Computed values

r²SCAN on r²SCAN+rVV10 geometries run on bare monoclinic HfO2(-111), surface Hf atom (bonded to 6 O, and to N of the adsorbate; 0.9 Å below the adsorbate-free surface's top heavy atom; one of 2 alike) beside the adsorbed product of the step SiH(NMe2)3 → SiH(NMe2)2* + NMe2*, coverage 0.76 per nm² (remark: the product may have lower forms) finished: Hf Bader charge (ground state) = 2.63 e, QTAIM charge of Hf in the presence of the core hole, including the hole's charge = 2.75 e